| Compound | Symmetry | Case | Theory | Distance from In to O (the 3 nearest O) [Å] | Stretching force constant between In and O (the 3 nearest O) [eV/Å²] | Distance from In to O (the 4th nearest O) [Å] | Stretching force constant between In and O (the 4th nearest O) [eV/Å²] | Distance from In to O (the 5th to 6th nearest O) [Å] | Stretching force constant between In and O (the 5th to 6th nearest O) [eV/Å²] |
|---|---|---|---|---|---|---|---|---|---|
| beta-Ga2O3 | C2/m, no. 12 | In_Ga center, neutral defect on the octahedrally coordinated Ga site | DFT-HSE06 | 2.09 | 8.7 | 2.16 | 5.8 | 2.19 | 4.3 |